At the TM level, NbSnPtS6 (P3m1) shows a DOS near EF (about ±0.2 eV) of 0.269 states/eV per atom.